Simulation summary

## BN, diffusion of interstitial H, hexagonal, singly positive
hybrid DFT (HSE06) results
remark: this method missed its lab check
migration barrier (within the (0 0 1) plane): 0.86 eV

## V6SrO11 (#194), (10-10) slab, terminated by 2 O (out of SrVO4) over 4 V, SrVO4 and O
DFT (r2SCAN) results
work function: 4.14 eV